Computed values

Task: estimate the vdW-DF-cx result for La at the Y position in CaYIn6 (P4/mmm) (substitution level 1/4).
Answer: density of states within about 0.4 eV of the Fermi energy 0.485 states/eV per atom

Task: estimate the HSE06 result for Au substituting for Pd (next to 12 Pd) in CaPd7 (Fm-3m) (1 in 28).
Answer: density of states within about 0.4 eV of the Fermi energy 0.784 states/eV per atom

Q: What does TM give for In2PAs (P3m1)?
A: The density of states within about 0.4 eV of the Fermi energy is 0.367 states/eV per atom.

Task: estimate the rev-vdW-DF2 result for Pb at the Cr position in PdCr2Te4 (I41/amd) (substitution level 1/8).
Answer: density of states within about 0.4 eV of the Fermi energy 0.514 states/eV per atom, spin polarization near E_F 18.33 %, cell spin magnetic moment 16.95 μ_B and largest single-site spin moment (m_max) 2.839 μ_B

Q: What does PBEsol+U give for a neutral vacant O site in UV2O6 (P-31m) (27 atoms/cell) (remark: doubtful)?
A: The density of states within about 0.4 eV of the Fermi energy is 0.472 states/eV per atom and the spin polarization near E_F is 88.52 %.

Task: estimate the r2SCAN result for neutral interstitial H in Ca2Cu2AsSb (P-6m2) (24 atoms/cell) (remark: doubtful: the average over energy may be far from the value at the Fermi level itself, and can even change the other way).
Answer: density of states within about 0.4 eV of the Fermi energy 0.138 states/eV per atom

Task: estimate the HSE06 result for a neutral vacant Ta site (site 5 of 7) in Ta7NbN4 (P3m1) (48 atoms/cell).
Answer: density of states within about 0.4 eV of the Fermi energy 0.348 states/eV per atom

Q: What does r2SCAN+SOC give for Bi at the Sn position in Y3RhPd2Sn3 (P31m) (substitution level 1/9)?
A: The density of states within about 0.4 eV of the Fermi energy is 0.440 states/eV per atom.

Task: estimate the MS-PBEl result for SrZn2Al6 (P4/mmm) (remark: doubtful).
Answer: density of states within about 0.4 eV of the Fermi energy 0.405 states/eV per atom

Task: estimate the r2SCAN+D3(BJ) result for Nb at the Ru position in Ru2B3 (P63/mmc) (substitution level 1/16).
Answer: density of states within about 0.4 eV of the Fermi energy 0.217 states/eV per atom

Task: estimate the r2SCAN result for a neutral vacant Rh site in WMoRh2 (I4/mmm) (32 atoms/cell).
Answer: density of states within about 0.4 eV of the Fermi energy 0.642 states/eV per atom

Q: What does vdW-DF2 give for Sc3AsSe2 (C2/m)?
A: The density of states within about 0.4 eV of the Fermi energy is 0.544 states/eV per atom.